According to DFT (PBE), hafnium zirconate in P21212 has a relative energy vs. the P4/nbm polymorph of -36.70 meV/atom.